DFT results

Calculations on antiparallel bilayer ZrSe2 with AbC AcB stacking (-2% equibiaxial strain, bottom-up stacking notation, uppercase anions) with rev-vdW-DF2 (remark: not checked against measurements; rough, as the gap is nearly or fully closed) yield a computed band-gap energy of 0.05 eV.